First-principles data

| formula | functional | remark | theoretical Tauc gap energy ET [eV] | n(633 nm) |
|---|---|---|---|---|
| glassy Si–P–Al–O (25.9 at.% Si, 4 at.% P, 3.3 at.% Al and 66.8 at.% O) | r2SCAN with HSE06's shift | a learned potential made the glass | 7.48 | 1.470 |